Relaxed structures from a DFT study of Al on Si's site next to F on O's site in ZrSiO4 (I41/amd)

They can include metastable forms and reference structures, such as a clean host or a free molecule. Learned potentials proposed many of the starting structures, and made any amorphous part.

A periodic cell (AlFO119Si29Zr30, charge -1, net moment 1 μB), relaxed in DD-r2SCAN (25.7% exact exchange):
180
Lattice="-9.8774 3.2925 -8.9279 3.2925 9.8774 8.9279 9.8774 -3.2925 -8.9279" pbc="T T T"
O 0 1.2 -15.972
Si -0.001 0.004 -14.886
O 1.26 3.311 -14.562
O 1.222 0.015 -13.845
Zr 3.278 0.003 -13.376
Al -0.001 3.441 -13.439
O -3.293 2.089 -12.973
O 3.288 2.088 -12.976
F -0.005 2.124 -12.329
O -0.002 4.558 -12.167
Si -3.282 3.292 -11.905
Si 3.277 3.292 -11.906
O 2.157 -0.014 -11.497
O 4.549 0.003 -11.47
O 2.077 6.601 -11.468
O -4.495 3.295 -10.839
O -2.069 3.267 -10.835
O 2.063 3.266 -10.837
O 4.488 3.298 -10.838
Si 3.326 -0.003 -10.418
Zr -6.584 3.286 -10.42
Si 3.288 6.586 -10.408
Zr -0.002 3.361 -10.345
O 6.58 -1.207 -10.009
O 6.579 1.221 -10.007
O -0.001 1.256 -9.978
O -0.002 5.405 -9.908
O -3.317 1.21 -9.34
O 3.31 1.209 -9.347
O -3.281 5.371 -9.348
O 3.278 5.371 -9.346
O 3.297 7.795 -9.344
Zr 9.877 -3.291 -8.925
Si 0 0.031 -8.933
Si 6.576 0.007 -8.948
Zr -3.3 3.289 -8.925
Zr 3.295 3.284 -8.926
Si -0.003 6.636 -8.885
O -7.792 3.292 -8.511
O -5.374 3.285 -8.51
O -1.215 3.322 -8.479
O 1.211 3.322 -8.481
O 5.371 3.297 -8.507
O 1.21 0.023 -7.857
O 5.371 0.007 -7.878
O 7.794 0.002 -7.911
O 5.369 6.583 -7.86
O -1.216 6.626 -7.83
O 1.212 6.629 -7.833
Zr 3.295 -0.003 -7.442
Si -6.585 3.289 -7.44
Si -0.002 3.311 -7.416
Si 6.583 3.298 -7.441
Zr -3.299 6.59 -7.429
Zr 3.293 6.585 -7.43
O -3.293 2.087 -7.017
O 3.29 2.079 -7.024
O -3.3 4.507 -7.017
O 3.298 4.496 -7.015
O 3.295 8.661 -7.017
O 6.569 -2.075 -6.381
O -0.003 2.093 -6.364
O 6.576 2.089 -6.379
O -6.57 4.502 -6.385
O 0.001 4.52 -6.356
O 6.588 4.506 -6.375
O -0.004 8.674 -6.368
Zr 0 0.003 -5.958
Zr 6.606 0 -5.981
Si -3.297 3.298 -5.951
Si 3.295 3.284 -5.953
Zr -6.609 6.583 -5.982
Zr 6.585 6.587 -5.95
Zr 0 6.603 -5.929
O 8.615 0.017 -5.634
O 2.076 -0.005 -5.528
O 4.498 0.001 -5.536
O -4.505 6.596 -5.532
O -2.084 6.586 -5.518
O 2.085 6.557 -5.527
O 4.504 6.557 -5.535
O -4.504 3.293 -4.886
O -2.079 3.301 -4.893
O 2.08 3.274 -4.893
O 4.508 3.272 -4.891
O 8.668 3.28 -4.88
O -2.086 9.876 -4.881
O 2.067 9.893 -4.917
Si 3.293 -0.008 -4.471
Zr 0.004 3.296 -4.455
Zr 6.589 3.287 -4.463
Si 3.297 6.531 -4.462
Si -3.302 6.59 -4.464
Zr 0.009 9.888 -4.445
O -0.002 1.21 -4.041
O 6.606 1.218 -4.032
O 0.002 5.374 -4.027
O 6.586 5.368 -4.039
O -6.608 7.804 -4.031
O -0.008 7.791 -4.04
O 6.594 7.785 -4.049
O -3.284 1.217 -3.406
O 3.293 1.198 -3.402
O 3.296 5.308 -3.417
O -3.297 5.381 -3.4
O 9.878 5.383 -3.399
O 3.298 7.695 -3.376
O -3.307 7.797 -3.394
Zr -3.287 3.299 -2.987
Zr 3.3 3.274 -2.978
Si -0.002 6.588 -2.967
Si 6.588 6.582 -2.977
Zr 3.29 9.811 -2.966
Zr -3.306 9.877 -2.977
Zr 9.876 3.296 -2.938
O -1.205 3.296 -2.557
O 1.215 3.286 -2.554
O 5.382 3.282 -2.554
O -5.384 9.874 -2.551
O 1.129 9.871 -2.566
O 7.798 3.308 -2.54
O -1.267 9.879 -2.532
O 1.212 -0.005 -1.915
O -1.218 6.594 -1.909
O 1.204 6.581 -1.899
O 5.384 6.574 -1.904
O 7.8 6.588 -1.913
Si 0.004 3.293 -1.488
Si 6.586 3.293 -1.482
Zr -3.299 6.589 -1.491
Zr 3.295 6.59 -1.497
Zr 9.878 6.599 -1.492
Si -0.04 9.876 -1.485
O 3.315 2.073 -1.078
O 3.313 4.501 -1.082
O -3.311 8.665 -1.059
O -3.308 11.09 -1.061
O 9.874 4.528 -1.049
O 3.292 8.659 -1.02
O 0.001 2.075 -0.437
O -0.001 4.508 -0.431
O 6.584 4.502 -0.416
O -0.023 8.67 -0.408
O 6.606 8.667 -0.414
Si 3.308 3.292 -0.021
Zr 0.001 6.585 0.005
Zr 6.585 6.587 0.001
Si -3.3 9.878 0.002
O -2.087 6.591 0.42
O 2.08 6.579 0.424
O 4.508 6.584 0.424
O 8.665 6.587 0.422
O 11.085 6.588 0.423
O 2.087 3.29 1.014
O 4.512 3.293 1.051
O -2.088 9.879 1.066
O 2.081 9.903 1.069
Zr 0 3.289 1.486
Si 3.294 6.59 1.484
Si 9.875 6.589 1.492
Zr -0.001 9.881 1.487
O -0.004 5.391 1.902
O 6.585 5.378 1.913
O 0.003 7.806 1.922
O 6.58 7.796 1.913
O 3.285 7.802 2.549
O -3.293 11.953 2.548
O 3.303 5.383 2.552
Si -0.001 6.59 2.98
Si 6.584 6.586 2.98
O -1.208 9.879 3.396
O 1.213 9.881 3.397
O 1.208 6.571 4.048
O 5.368 6.588 4.04
Zr 3.285 6.581 4.463
Si 0.002 9.881 4.462
O 3.289 8.665 4.884
O 6.582 8.663 5.528
Si 3.292 9.875 5.95
O 2.083 9.875 7.017

A periodic cell (AlFO119Si29Zr30), relaxed in r2SCAN:
180
Lattice="-9.9343 3.3114 -8.9818 3.3114 9.9343 8.9818 9.9343 -3.3114 -8.9818" pbc="T T T"
O -0.002 1.218 -16.037
O 1.201 3.317 -14.545
O 1.206 0 -13.886
Zr 3.306 0.003 -13.464
Si -0.018 3.307 -13.47
F -3.315 2.051 -13.019
O 3.302 2.096 -13.047
O -0.019 2.088 -12.399
O -0.022 4.532 -12.407
Zr 0.003 0.003 -11.97
Si 3.301 3.315 -11.976
Al -3.314 3.432 -11.929
O 4.53 0.005 -11.55
O 2.089 6.626 -11.554
O 2.093 -0.002 -11.548
O 2.09 3.316 -10.901
O 4.529 3.316 -10.916
O -4.584 3.318 -10.8
O -2.044 3.318 -10.801
Si 3.313 0.002 -10.477
Si 3.305 6.625 -10.479
Zr -6.603 3.316 -10.446
Zr -0.025 3.31 -10.449
O 6.621 -1.211 -10.065
O 6.623 1.233 -10.07
O 0.012 5.41 -10.053
O 0.004 1.207 -10.05
O -3.312 1.205 -9.398
O 3.31 1.22 -9.406
O -3.313 5.417 -9.395
O 3.306 5.407 -9.407
O 3.304 7.841 -9.403
Si 6.622 0.013 -9.007
Zr -3.314 3.308 -8.979
Zr 3.305 3.315 -8.992
Si 0.001 6.626 -8.982
Zr 3.312 9.932 -8.98
O 5.4 3.356 -8.589
O -7.853 3.313 -8.539
O -5.413 3.312 -8.504
O -1.215 3.301 -8.508
O 1.226 3.301 -8.544
O 1.22 -0.008 -7.905
O 5.404 0.016 -7.931
O 7.84 0.017 -7.931
O -1.215 6.616 -7.906
O 1.217 6.622 -7.905
O 5.402 6.624 -7.909
Zr 3.304 -0.002 -7.485
Si -6.641 3.315 -7.462
Si 0.013 3.296 -7.467
Si 6.622 3.366 -7.528
Zr -3.316 6.618 -7.489
Zr 3.314 6.621 -7.484
O -3.312 2.085 -7.05
O 3.327 2.089 -7.06
O 3.304 4.529 -7.064
O 3.305 8.714 -7.056
O -3.311 4.535 -7.05
O 6.623 2.124 -6.498
O 6.622 -2.082 -6.37
O 0.02 2.08 -6.393
O -6.647 4.535 -6.392
O 0.019 4.518 -6.399
O 6.622 4.552 -6.424
O -0.001 8.715 -6.414
Zr 6.621 0.082 -6.066
Si -3.312 3.31 -5.988
Si 3.312 3.311 -5.991
Zr -6.629 6.625 -5.981
Zr 0.001 6.592 -6.004
Zr 6.623 6.632 -5.978
Si 3.305 9.933 -5.985
O 2.106 0.002 -5.562
O 4.551 -0.034 -5.561
O 8.691 -0.035 -5.561
O -4.532 6.629 -5.566
O -2.088 6.626 -5.567
O 2.089 6.62 -5.561
O 4.528 6.623 -5.563
O -4.532 3.312 -4.914
O -2.091 3.307 -4.914
O 2.098 3.304 -4.912
O 4.534 3.322 -4.926
O 8.715 3.323 -4.927
O -2.085 9.931 -4.92
O 2.079 9.93 -4.917
Si 3.325 -0.003 -4.488
Zr 0.005 3.293 -4.483
Zr 6.623 3.306 -4.523
Si -3.311 6.627 -4.499
Si 3.31 6.621 -4.489
Zr -0.002 9.826 -4.504
O 6.621 1.24 -4.231
O -0.002 1.208 -4.058
O 0.004 5.384 -4.07
O 6.625 5.407 -4.063
O -6.631 7.843 -4.07
O 0.004 7.809 -4.074
O 6.626 7.845 -4.057
O -3.312 1.216 -3.418
O 3.33 1.22 -3.423
O -3.311 5.408 -3.429
O 3.314 5.402 -3.417
O 9.931 5.401 -3.414
O -3.305 7.847 -3.426
O 3.305 7.841 -3.418
Zr -3.311 3.313 -3.005
Zr 3.317 3.304 -2.995
Zr 9.93 3.305 -2.996
Si 0.005 6.59 -2.992
Si 6.626 6.622 -2.99
Zr -3.319 9.945 -2.991
O -1.218 3.306 -2.567
O 1.22 3.305 -2.569
O 5.407 3.29 -2.576
O 7.839 3.289 -2.577
O -5.409 9.933 -2.57
O -1.21 9.941 -2.59
O 1.207 9.941 -2.589
O 1.215 -0.005 -1.914
O -1.217 6.613 -1.933
O 1.223 6.612 -1.925
O 5.406 6.626 -1.919
O 7.843 6.624 -1.914
Si 0.001 3.308 -1.496
Si 6.623 3.312 -1.5
Zr -3.315 6.637 -1.519
Zr 3.317 6.62 -1.498
Zr 9.934 6.624 -1.492
Si -0.001 9.936 -1.5
O 3.297 2.1 -1.066
O 3.317 4.533 -1.071
O 9.928 4.536 -1.067
O -3.306 8.727 -1.083
O 3.305 8.71 -1.071
O -3.318 11.153 -1.069
O -0.001 2.093 -0.418
O 0.003 4.53 -0.427
O 6.625 4.536 -0.433
O 0.003 8.709 -0.439
O 6.624 8.718 -0.422
Si 3.309 3.316 0.003
Zr 0.003 6.623 -0.005
Zr 6.625 6.623 0.002
Si -3.312 9.938 0.002
Si 3.31 9.927 0.005
O 2.094 6.62 0.424
O 4.532 6.624 0.426
O 8.717 6.645 0.439
O 11.15 6.644 0.437
O -2.09 6.666 0.393
O 2.089 3.319 1.078
O 4.525 3.313 1.078
O -2.094 9.938 1.075
O 2.095 9.929 1.081
Zr 0.005 3.306 1.497
Si 3.313 6.621 1.497
Si 9.934 6.65 1.514
Zr 0 9.935 1.497
O -0.015 5.401 1.918
O 6.625 5.404 1.92
O 0.006 7.839 1.912
O 6.621 7.841 1.922
O 3.311 5.404 2.57
O 3.315 7.838 2.572
O -3.335 12.031 2.592
Si 0.001 6.624 2.988
Si 6.624 6.621 2.993
Zr 3.313 9.926 3.004
O -1.217 9.932 3.419
O 1.221 9.927 3.423
O 1.218 6.62 4.062
O 5.408 6.623 4.069
Zr 3.309 6.621 4.49
Si 0 9.93 4.493
O 3.314 8.71 4.918
O 6.638 8.712 5.563
Si 3.312 9.925 5.998
O 2.088 9.928 7.065

A periodic cell (AlFO119Si29Zr30, charge -1, net moment 1 μB), relaxed in r2SCAN:
180
Lattice="-9.9343 3.3114 -8.9818 3.3114 9.9343 8.9818 9.9343 -3.3114 -8.9818" pbc="T T T"
O 0 1.208 -16.057
Si -0.001 0.005 -14.968
O 1.268 3.326 -14.648
O 1.22 0.013 -13.901
Zr 3.306 0.003 -13.461
Al -0.002 3.448 -13.518
O 3.301 2.097 -13.052
O -3.309 2.099 -13.05
F 0.002 2.099 -12.413
O -0.002 4.572 -12.239
Si -3.301 3.313 -11.977
Si 3.297 3.312 -11.978
O 2.127 -0.014 -11.56
O 4.546 0.005 -11.551
O 2.089 6.639 -11.536
O -4.519 3.316 -10.903
O -2.079 3.286 -10.902
O 2.076 3.286 -10.902
O 4.515 3.319 -10.903
Si 3.325 -0.002 -10.482
Zr -6.622 3.306 -10.486
Si 3.31 6.625 -10.471
Zr -0.002 3.387 -10.404
O 6.609 -1.214 -10.07
O -0.003 1.245 -10.072
O 6.608 1.229 -10.068
O -0.002 5.44 -9.968
O -3.323 1.217 -9.403
O 3.319 1.217 -9.407
O -3.298 5.403 -9.404
O 3.297 5.404 -9.401
O 3.317 7.841 -9.396
Si -0.001 0.029 -8.994
Si 6.61 0.006 -9.003
Zr -3.319 3.309 -8.982
Zr 3.315 3.306 -8.981
Si -0.002 6.678 -8.938
O -7.84 3.309 -8.561
O -5.403 3.305 -8.558
O 5.401 3.319 -8.56
O -1.221 3.335 -8.531
O 1.219 3.334 -8.532
O 7.837 0.002 -7.959
O 1.216 0.024 -7.915
O 5.397 0.005 -7.925
O 5.403 6.621 -7.906
O -1.223 6.667 -7.876
O 1.22 6.668 -7.878
Zr 3.313 -0.001 -7.486
Si -6.623 3.307 -7.485
Si -0.001 3.328 -7.459
Si 6.621 3.317 -7.487
Zr -3.318 6.628 -7.473
Zr 3.313 6.624 -7.475
O -3.311 2.097 -7.062
O 3.31 2.093 -7.066
O -3.315 4.533 -7.061
O 3.316 4.528 -7.057
O 3.314 8.711 -7.05
O 6.612 -2.087 -6.417
O -0.001 2.102 -6.402
O 6.611 2.1 -6.418
O -6.615 4.526 -6.419
O 0.001 4.547 -6.395
O 6.628 4.534 -6.413
O 0.003 8.726 -6.403
Zr -0.001 0.004 -5.993
Zr 6.642 0.002 -6.018
Si -3.312 3.315 -5.989
Si 3.313 3.306 -5.988
Zr -6.647 6.622 -6.017
Zr -0.001 6.64 -5.964
Zr 6.626 6.624 -5.986
O 8.663 0.012 -5.665
O 2.087 -0.005 -5.565
O 4.525 0.001 -5.57
O -4.532 6.632 -5.566
O -2.096 6.625 -5.552
O 2.096 6.605 -5.555
O 4.532 6.605 -5.563
O -4.53 3.312 -4.92
O -2.089 3.318 -4.922
O 2.092 3.301 -4.92
O 4.534 3.299 -4.919
O 8.718 3.295 -4.909
O -2.099 9.935 -4.914
O 2.09 9.949 -4.917
Si 3.311 -0.007 -4.498
Zr 0.002 3.314 -4.478
Zr 6.627 3.306 -4.49
Si -3.321 6.629 -4.49
Si 3.316 6.583 -4.488
Zr 0 9.946 -4.478
O 0 1.217 -4.066
O 6.643 1.225 -4.06
O 0.001 5.406 -4.053
O 6.626 5.4 -4.066
O -6.644 7.848 -4.059
O -0.005 7.839 -4.063
O 6.628 7.834 -4.071
O -3.308 1.22 -3.426
O 3.309 1.209 -3.424
O -3.32 5.413 -3.419
O 3.315 5.363 -3.424
O 9.935 5.408 -3.422
O -3.321 7.844 -3.415
O 3.316 7.774 -3.4
Zr -3.313 3.317 -3.004
Zr 3.317 3.296 -2.996
Zr 9.934 3.311 -2.955
Si -0.002 6.626 -2.985
Si 6.625 6.619 -2.994
Zr -3.319 9.934 -2.994
Zr 3.31 9.851 -2.98
O -1.215 3.314 -2.572
O 1.221 3.308 -2.568
O 5.413 3.306 -2.571
O 7.845 3.326 -2.556
O -5.412 9.932 -2.566
O -1.246 9.936 -2.559
O 1.177 9.924 -2.577
O 1.217 -0.005 -1.924
O -1.224 6.631 -1.918
O 1.214 6.62 -1.913
O 5.41 6.614 -1.918
O 7.842 6.624 -1.922
Si 0.001 3.312 -1.497
Si 6.624 3.313 -1.491
Zr -3.318 6.627 -1.503
Zr 3.313 6.612 -1.498
Zr 9.935 6.636 -1.504
Si -0.02 9.931 -1.496
O 3.334 2.084 -1.087
O 3.332 4.524 -1.085
O 9.932 4.556 -1.056
O -3.321 8.715 -1.067
O -3.319 11.152 -1.07
O 3.311 8.712 -1.05
O -0.001 2.087 -0.435
O -0.001 4.534 -0.431
O 6.62 4.53 -0.417
O -0.013 8.718 -0.414
O 6.631 8.716 -0.421
Zr 0 0.003 0.002
Si 3.326 3.305 -0.019
Zr -0.001 6.621 0.005
Zr 6.624 6.624 0
Si -3.315 9.934 0.002
O -2.097 6.627 0.422
O 2.093 6.619 0.424
O 4.532 6.624 0.424
O 8.714 6.626 0.427
O 11.151 6.627 0.426
O 2.097 3.306 1.023
O 4.538 3.307 1.06
O -2.096 9.937 1.073
O 2.093 9.958 1.067
Zr -0.002 3.308 1.495
Si 3.313 6.628 1.494
Si 9.933 6.628 1.5
Zr 0.001 9.937 1.495
O -0.003 5.419 1.913
O 6.619 5.409 1.924
O 0.003 7.85 1.933
O 6.615 7.843 1.922
O 3.322 5.413 2.566
O 3.304 7.85 2.563
O -3.316 12.022 2.567
Si 0 6.626 2.999
Si 6.618 6.626 2.997
O -1.216 9.935 3.415
O 1.22 9.938 3.414
O 1.216 6.604 4.074
O 5.396 6.628 4.066
Zr 3.306 6.619 4.492
Si 0.002 9.934 4.488
O 3.307 8.715 4.912
O 6.623 8.713 5.562
Si 3.311 9.932 5.987
O 2.094 9.932 7.06

A periodic cell (AlFO119Si29Zr30, charge +1, net moment 1 μB), relaxed in HSEsol:
180
Lattice="-9.8606 3.2869 -8.9047 3.2869 9.8606 8.9047 9.8606 -3.2869 -8.9047" pbc="T T T"
O -0.013 1.211 -15.905
O 1.195 3.292 -14.43
O 1.201 0.004 -13.765
Zr 3.285 0.006 -13.356
Si -0.012 3.281 -13.356
O 3.284 2.08 -12.95
F -3.274 2.026 -12.898
O -0.021 2.074 -12.281
O -0.03 4.493 -12.288
Zr 0.006 0.001 -11.865
Si 3.292 3.288 -11.879
Al -3.136 3.408 -11.88
O 2.078 0.002 -11.46
O 4.498 0.006 -11.46
O 2.074 6.573 -11.461
O -4.53 3.298 -10.781
O 2.089 3.289 -10.805
O 4.507 3.288 -10.817
O -2.011 3.281 -10.653
Si 3.288 0.002 -10.39
Zr -6.686 3.29 -10.355
Zr 0.023 3.283 -10.352
Si 3.28 6.577 -10.387
O 6.569 -1.204 -9.987
O 0.013 1.203 -9.967
O 6.578 1.227 -9.992
O 0.018 5.363 -9.973
O -3.342 1.245 -9.355
O -3.336 5.331 -9.354
O 3.286 1.21 -9.318
O 3.285 5.368 -9.318
O 3.275 7.788 -9.315
Si 6.573 0.014 -8.935
Zr 3.301 3.289 -8.915
Si -0.002 6.572 -8.906
Zr 3.249 9.858 -8.883
Zr -3.228 3.287 -8.835
O -7.803 3.29 -8.475
O -5.37 3.289 -8.493
O 1.236 3.275 -8.477
O 5.37 3.337 -8.525
O -1.181 3.276 -8.415
O 5.363 0.018 -7.861
O 7.783 0.016 -7.86
O 1.206 -0.012 -7.822
O -1.218 6.542 -7.841
O 1.204 6.576 -7.829
O 5.363 6.586 -7.84
Si 6.581 3.349 -7.465
Zr 3.276 -0.002 -7.425
Si -6.571 3.294 -7.418
Si 0.048 3.269 -7.386
Zr -3.294 6.581 -7.417
Zr 3.287 6.571 -7.421
O -3.275 2.074 -6.993
O 3.31 2.071 -7.007
O -3.273 4.499 -6.992
O 3.285 4.495 -7.009
O 3.272 8.652 -7.002
O 6.577 2.115 -6.439
O 6.577 4.527 -6.365
O -0.014 8.646 -6.354
O 6.565 -2.065 -6.303
O 0.044 2.061 -6.321
O -6.578 4.503 -6.349
O 0.043 4.483 -6.326
Zr 6.571 0.086 -6.037
Zr 0.004 6.541 -5.951
Si -3.278 3.286 -5.921
Si 3.293 3.284 -5.941
Zr -6.577 6.575 -5.934
Zr 6.572 6.593 -5.933
Si 3.279 9.861 -5.93
O 2.094 0.002 -5.507
O 4.526 -0.034 -5.517
O 8.621 -0.036 -5.511
O -4.494 6.578 -5.529
O -2.07 6.578 -5.529
O 2.074 6.575 -5.522
O 4.495 6.58 -5.525
O -4.494 3.289 -4.863
O -2.065 3.282 -4.86
O 2.092 3.27 -4.857
O 4.505 3.295 -4.876
O 8.651 3.3 -4.879
O -2.073 9.864 -4.871
O 2.063 9.856 -4.863
Zr 6.578 3.303 -4.492
Si -3.282 6.575 -4.461
Si 3.286 6.578 -4.453
Zr -0.002 9.744 -4.467
Si 3.312 -0.002 -4.448
Zr 0.012 3.269 -4.436
O 6.581 1.242 -4.208
O -0.016 1.198 -4.025
O 0.008 5.342 -4.037
O 6.575 5.372 -4.039
O 0.007 7.748 -4.048
O -6.571 7.785 -4.044
O 6.573 7.792 -4.035
O -3.292 1.207 -3.382
O 3.322 1.2 -3.362
O -3.278 5.366 -3.394
O 3.289 5.366 -3.384
O 9.85 5.36 -3.378
O -3.278 7.788 -3.393
O 3.282 7.786 -3.38
Zr -3.285 3.287 -2.974
Zr 3.294 3.296 -2.974
Zr 9.859 3.282 -2.971
Si 0.009 6.541 -2.965
Si 6.57 6.579 -2.969
Zr -3.298 9.859 -2.971
O 5.365 3.272 -2.57
O 7.78 3.252 -2.563
O -5.366 9.872 -2.551
O -1.204 9.866 -2.583
O 1.199 9.874 -2.569
O -1.206 3.281 -2.548
O 1.218 3.268 -2.547
O 1.171 -0.006 -1.89
O -1.203 6.573 -1.907
O 1.216 6.568 -1.899
O 5.361 6.572 -1.897
O 7.776 6.575 -1.892
Si 0.004 3.281 -1.479
Si 6.569 3.282 -1.496
Zr -3.282 6.588 -1.506
Zr 3.291 6.574 -1.483
Zr 9.841 6.574 -1.478
Si -0.007 9.869 -1.493
O 3.293 2.07 -1.065
O 3.293 4.492 -1.075
O 9.845 4.499 -1.064
O 3.279 8.648 -1.066
O -3.28 8.672 -1.086
O -3.278 11.086 -1.069
O 0 2.073 -0.405
O 0.008 4.496 -0.415
O 6.582 4.48 -0.414
O 0.008 8.67 -0.417
O 6.57 8.652 -0.413
Si 3.29 3.288 0.001
Zr 0.007 6.576 -0.007
Zr 6.568 6.575 -0.002
Si -3.284 9.87 0
Si 3.284 9.856 0.008
O -2.066 6.626 0.381
O 2.078 6.571 0.413
O 4.497 6.57 0.414
O 8.639 6.596 0.429
O 11.051 6.596 0.433
O 2.077 3.287 1.069
O 4.498 3.288 1.072
O -2.075 9.869 1.069
O 2.068 9.878 1.071
Zr 0.008 3.284 1.482
Si 3.287 6.572 1.484
Si 9.843 6.602 1.505
Zr -0.006 9.852 1.493
O -0.015 5.361 1.893
O 6.572 5.364 1.898
O 0.01 7.782 1.89
O 6.567 7.785 1.896
O 3.288 5.362 2.554
O 3.287 7.782 2.555
O -3.29 11.947 2.559
Si 0.002 6.572 2.962
Si 6.572 6.577 2.966
Zr 3.288 9.851 2.98
O -1.209 9.86 3.378
O 1.209 9.851 3.385
O 1.209 6.565 4.036
O 5.367 6.582 4.043
Zr 3.282 6.569 4.451
Si -0.003 9.856 4.456
O 3.275 8.642 4.871
O 6.601 8.658 5.544
Si 3.247 9.848 5.941
O 2.05 9.851 7.02

A periodic cell (AlFO119Si29Zr30), relaxed in HSEsol:
180
Lattice="-9.8606 3.2869 -8.9047 3.2869 9.8606 8.9047 9.8606 -3.2869 -8.9047" pbc="T T T"
O -0.002 1.21 -15.906
O 1.193 3.292 -14.427
O 1.197 0 -13.76
Si -0.018 3.282 -13.354
Zr 3.282 0.003 -13.349
F -3.289 2.035 -12.913
O 3.277 2.08 -12.941
O -0.019 2.071 -12.286
O -0.022 4.498 -12.293
Zr 0.002 0.002 -11.867
Si 3.277 3.29 -11.873
Al -3.29 3.408 -11.826
O 2.077 -0.002 -11.455
O 4.497 0.005 -11.458
O 2.073 6.577 -11.462
O 2.074 3.291 -10.801
O 4.496 3.291 -10.815
O -4.549 3.292 -10.7
O -2.029 3.293 -10.701
Si 3.288 0.002 -10.387
Zr -6.555 3.291 -10.357
Zr -0.025 3.286 -10.359
Si 3.281 6.575 -10.389
O 6.572 -1.203 -9.986
O 0.004 1.199 -9.97
O 6.573 1.225 -9.991
O 0.012 5.369 -9.974
O -3.287 1.196 -9.309
O 3.285 1.211 -9.318
O -3.289 5.375 -9.308
O 3.282 5.367 -9.319
O 3.279 7.783 -9.316
Si 6.573 0.014 -8.931
Zr -3.29 3.283 -8.901
Zr 3.281 3.29 -8.915
Si 0.001 6.576 -8.905
Zr 3.287 9.858 -8.903
O -7.796 3.288 -8.473
O 1.217 3.276 -8.478
O 5.36 3.332 -8.522
O -5.372 3.288 -8.437
O -1.207 3.277 -8.441
O 5.363 0.016 -7.857
O 7.782 0.017 -7.857
O 1.211 -0.009 -7.83
O -1.207 6.567 -7.832
O 1.209 6.573 -7.831
O 5.362 6.575 -7.834
Si 6.573 3.342 -7.463
Zr 3.28 -0.002 -7.421
Si -6.592 3.291 -7.397
Si 0.014 3.272 -7.402
Zr -3.291 6.569 -7.425
Zr 3.289 6.572 -7.42
O -3.288 2.069 -6.996
O 3.302 2.073 -7.007
O -3.286 4.502 -6.996
O 3.28 4.496 -7.01
O 3.28 8.649 -7.002
O 6.574 2.109 -6.437
O 6.573 4.519 -6.361
O -0.001 8.649 -6.352
O 6.573 -2.066 -6.307
O 0.021 2.064 -6.331
O -6.599 4.502 -6.33
O 0.02 4.485 -6.337
Zr 6.573 0.081 -6.015
Zr 0.001 6.545 -5.952
Si -3.287 3.285 -5.936
Si 3.287 3.286 -5.94
Zr -6.58 6.576 -5.93
Zr 6.574 6.584 -5.927
Si 3.281 9.86 -5.933
O 2.09 0.002 -5.521
O 4.518 -0.034 -5.521
O 8.626 -0.036 -5.521
O -4.499 6.58 -5.525
O -2.072 6.578 -5.526
O 2.073 6.572 -5.52
O 4.494 6.575 -5.521
O -4.499 3.288 -4.865
O -2.075 3.282 -4.866
O 2.082 3.279 -4.863
O 4.5 3.297 -4.876
O 8.65 3.298 -4.878
O -2.069 9.858 -4.871
O 2.063 9.857 -4.868
Zr 6.574 3.281 -4.484
Si -3.286 6.578 -4.461
Si 3.286 6.572 -4.451
Zr -0.002 9.756 -4.463
Si 3.301 -0.003 -4.45
Zr 0.005 3.269 -4.445
O 6.572 1.229 -4.204
O -0.002 1.199 -4.03
O 0.003 5.344 -4.042
O 6.575 5.366 -4.035
O -6.582 7.785 -4.042
O 0.004 7.752 -4.046
O 6.577 7.787 -4.029
O -3.287 1.208 -3.381
O 3.306 1.211 -3.386
O -3.286 5.367 -3.394
O 3.29 5.362 -3.381
O 9.857 5.361 -3.378
O -3.28 7.79 -3.39
O 3.28 7.783 -3.381
Zr -3.287 3.288 -2.98
Zr 3.292 3.28 -2.969
Zr 9.856 3.281 -2.971
Si 0.005 6.541 -2.967
Si 6.577 6.573 -2.964
Zr -3.295 9.871 -2.965
O -1.21 3.282 -2.552
O 1.211 3.281 -2.553
O 5.367 3.264 -2.562
O 7.781 3.264 -2.562
O -5.368 9.86 -2.554
O -1.201 9.867 -2.574
O 1.199 9.866 -2.573
O 1.207 -0.005 -1.891
O -1.208 6.564 -1.91
O 1.214 6.563 -1.902
O 5.365 6.576 -1.895
O 7.785 6.575 -1.891
Si 0.001 3.283 -1.483
Si 6.574 3.287 -1.487
Zr -3.29 6.588 -1.506
Zr 3.292 6.571 -1.485
Zr 9.86 6.575 -1.479
Si -0.001 9.862 -1.486
O 3.272 2.084 -1.064
O 3.293 4.499 -1.069
O 9.854 4.503 -1.065
O 3.28 8.645 -1.068
O -3.281 8.662 -1.08
O -3.294 11.071 -1.067
O -0.001 2.077 -0.408
O 0.003 4.496 -0.417
O 6.576 4.502 -0.423
O 0.003 8.643 -0.428
O 6.574 8.653 -0.411
Si 3.284 3.292 0.003
Zr 0.003 6.573 -0.005
Zr 6.576 6.574 0.002
Si -3.288 9.864 0.002
Si 3.286 9.853 0.005
O -2.074 6.618 0.382
O 2.078 6.57 0.414
O 4.499 6.575 0.415
O 8.652 6.596 0.428
O 11.068 6.595 0.427
O 2.073 3.295 1.075
O 4.491 3.288 1.076
O -2.078 9.864 1.073
O 2.08 9.855 1.079
Zr 0.005 3.282 1.484
Si 3.288 6.572 1.484
Si 9.86 6.601 1.501
Zr 0 9.861 1.485
O -0.015 5.36 1.895
O 6.576 5.363 1.896
O 0.007 7.781 1.889
O 6.572 7.784 1.899
O 3.286 5.364 2.555
O 3.29 7.781 2.556
O -3.311 11.941 2.577
Si 0.001 6.574 2.962
Si 6.575 6.572 2.967
Zr 3.289 9.852 2.978
O -1.209 9.858 3.383
O 1.212 9.853 3.387
O 1.209 6.57 4.034
O 5.367 6.574 4.04
Zr 3.284 6.572 4.451
Si 0 9.856 4.455
O 3.289 8.645 4.87
O 6.589 8.647 5.522
Si 3.288 9.851 5.946
O 2.072 9.854 7.012
